{"compound": "[Fe(OH)3(H2O)]⁻ in aqueous solution", "system": "distorted tetrahedral, quintet", "method": "B3LYP-D4/C-PCM with no outer waters", "max. harmonic vib. freq. [cm⁻¹]": 3836}